Calculated properties

At the HSE level, substitutional C on the N site next to an Al monovacancy in w-AlN (charge -1, spin 1/2, about Cs symmetry, nucleus: N with 3 Al at 1.80 to 1.83 Å, 3.44 Å from the atom with the most spin, mean of 2 alike) (remark: this charge is never the stable one) shows a principal ¹⁴N hyperfine value (smallest in size) of 1.39 MHz, a principal ¹⁴N hyperfine value (middle in size) of 1.63 MHz, a principal ¹⁴N hyperfine value (largest in size) of 11.0 MHz and a core-polarization part of the isotropic ¹⁴N hyperfine coupling of -3.18 MHz. According to transition-state theory on optB88-vdW//r2SCAN+rVV10, 1,2,4-triazole adsorbed on a-SiO₂ with an OH site density of 4.1 sites/nm² (1.45 nm² cell) (remark: not checked against measurements; one patch of a glass that a learned potential made; the slab has a lower form) has a Arrhenius activation energy of molecular desorption (250 °C) of 1.24 eV, a log10 of the rate constant of molecular desorption in s⁻¹ (150 °C) of 2.6, a log10 of the rate constant of molecular desorption in s⁻¹ (250 °C) of 5.4, a log10 of the rate constant of molecular desorption in s⁻¹ (350 °C) of 7.3 and a log10 of the rate constant of molecular desorption in s⁻¹ (450 °C) of 8.7. According to PBEsol ΔSCF on r2SCAN+rVV10 geometries, an O atom (bonded to C, and to 2 Mo of the surface) of intact adsorbed CoCp(CO)2 on Mo(110), with half a layer of O in threefold hollows (2×1) (coverage 0.89 per nm²) (remark: its lab check passed, but had no case like this) has a core-level O 1s binding energy (from the Fermi level, calibrated to one measured line) of 531.65 eV. According to ωB97M-V//ωB97X-D3(BJ), gaseous CrO2Me2 (name: dimethyldioxochromium) has a C 2p share of the orbital emptied by vertical ionization of 49 %, a O 2p share of the orbital emptied by vertical ionization of 34 %, a Cr 3d share of the orbital emptied by vertical ionization of 11 % and a root-mean-square radius of the orbital emptied by vertical ionization of 1.8 Å. At the B2GP-PLYP-D3(BJ)//ωB97X-D3(BJ) level, the gas-phase ion-pair formation e⁻ + (SiF3)2O → SiF3OSiF2⁺ (rearranged) + F⁻ + e⁻ (parent molecule: hexafluorodisiloxane) (remark: not checked against measurements) shows a thermochemical threshold energy at 0 K of 11.99 eV. According to rev-vdW-DF2, O/NiSi(111) (Ni–Si-terminated surface) (axes b < a < c, 1.3 O atoms/nm², most stable site) has a vibrational frequency of O in the fixed host (lowest of three modes) of 204 cm⁻¹, a vibrational frequency of O in the fixed host (middle of three modes) of 540 cm⁻¹ and a vibrational frequency of O in the fixed host (highest of three modes) of 578 cm⁻¹. According to r2SCAN-D4/SMD//B3LYP-D4, the aqueous cleavage of the Si-O bond of SiF2-O in the ring SiF2O(SiH2O)3 (a cluster model of SiO2) by HF with H3O⁺ (3 further explicit waters, etchant at 1 mol/L, its parts already together, associative path) (remark: this method missed its lab check; the change with temperature is unreliable) has a log10 of the Eyring rate per bond in s⁻¹ (80 °C, 1 mol/L of preassociated etchant) of 3.4. At the r2SCAN+rVV10 level, polar orthorhombic (Pca21) Hf0.5Zr0.5O2 with Al on 3.12% of the cation sites, Y on 3.12% of the cation sites and compensating vacancies on 1.56% of the O sites (stress-free, one quasi-random Hf15Zr15AlYO63 cell, lowest unconstrained path found for polarization reversal in 32 formula units) shows a volume per cation site (at the transition state) of 33.41 Å³ and a theoretical band gap (at the transition state) of 4.6 eV.